First-principles data

InZnSr$_2$O$_5$ (space group Cmc2$_1$) | r²SCAN | magnetic moment per atom: 0.11 Bohr magnetons per atom